First-principles data

Formula & Symmetry & Case & Method & Remark & Electron effective mass m* [m_0] \\
\hline
SnGe$_{2}$SiO$_{8}$ & P2/m & - & r2SCAN & - & 0.29 \\
Zn3Hg2Se2Te3 & Cm & - & r2SCAN & - & 0.06 \\
Li$_{2}$SeI$_{6}$ & R$\bar{3}$ & - & MS0 & - & 0.98 \\
Sb$_{2}$S$_{2}$Te & R3m & two-dimensional structure, number of layers: 2 & PBEsol+D3(BJ)-ATM & - & 0.13 \\
RbGaF3 & P-1 & - & SCAN+rVV10 & doubtful & 1.05 \\
Sn$_{4}$S$_{7}$O & R3m & - & PBEsol & - & 0.43 \\
CaSn$_{2}$S$_{3}$ (calcium tin sulfide) & I4/mmm & - & LDA & doubtful: the gap is so narrow that the bands may be inverted & 0.09 \\
Al2S3 & Cm & - & HSE06 & - & 0.41 \\
Ca$_{2}$Bi$_{2}$SbPO$_{8}$ & Cm & - & optB88-vdW & - & 0.86 \\
B$_{5}$P$_{2}$AsBi$_{2}$ & P1 & - & HLE16 & - & 0.32 \\
CoTeMoO6 & P21212 & - & HSE06 & not the ground state; doubtful & 1.41 \\
AsSeCl & P3m1 & - & rev-vdW-DF2 & - & 0.28 \\
Mg$_{2}$PbSe$_{2}$Te & Cmc2$_{1}$ & - & LDA & doubtful & 0.29 \\
InSbSe$_{3}$ & Cmc2$_{1}$ & two-dimensional structure, number of layers: 2 & SCAN & - & 0.32 \\
HfTeSe$_{4}$ & P2/m & - & rVV10 & - & 0.16 \\
Pb$_{2}$TiSnO$_{6}$ (lead titanium tin oxide) & P4/mmm & - & GAM & - & 0.32 \\
Cs$_{2}$AcBiTe$_{4}$ (cesium actinium bismuth telluride) & P2/m & - & PBEsol & doubtful & 0.25 \\
Sc$_{2}$Bi$_{2}$Sb$_{2}$Te$_{9}$ & Cm & - & vdW-DF-cx & doubtful: differences from other cells or methods may come from unequal k-meshes, smearings or other settings & 0.93 \\
Ag$_{2}$HgSnS$_{3}$Te & Cm & - & HSE06 & - & 0.11 \\
Ga$_{2}$Al$_{3}$PSb$_{2}$As$_{2}$ & C2 & - & LAK & - & 0.20 \\
SrPb$_{2}$O$_{2}$BrCl & P$\bar{1}$ & - & rev-vdW-DF2 & - & 0.54 \\
BiSbSe$_{3}$ & Pmn2$_{1}$ & two-dimensional structure, number of layers: 3 & rVV10 & - & 0.27 \\
Rb2SrZn2Se4 & C2/m & - & HLE16 & - & 0.39 \\
PtGaS & P21 & - & r2SCAN+SOC & doubtful & 0.68 \\